{"formula": "Nb1 Ti1", "sg": "I4/mmm", "case": "(110) surface plane, slab thickness = 11.4 Å", "xc": "DFT (PBEsol)", "calculated energy gap [eV]": 0.00}
{"formula": "Co1 Hf1 Ru1 Sc1", "sg": "F-43m", "case": "Ir substituting for Co, 1/8 substitution", "xc": "HSE06 hybrid DFT", "remark": "doubtful: the cells may be in different spin or electronic states, so their differences needn't come from the stated change", "average DOS within approximately ±0.4 eV of the Fermi level [states/eV per atom]": 0.346, "net spin magnetization integrated over the cell [μ_B]": 3.449}
{"formula": "Al1 Rh1 Y4", "sg": "F-43m", "case": "Tl substituting for Al, 1/4 substitution", "xc": "optB88-vdW", "remark": "doubtful: it includes the strain energy of another functional's geometry", "ΔE_sub [eV]": 0.18}
{"formula": "Ni6 Sc2 Si1", "case": "film with its surfaces parallel to the (100) planes, film thickness ~8 Å, plane indexed on the ordered lattice", "xc": "HSE06 hybrid DFT", "work function [eV]": 3.85}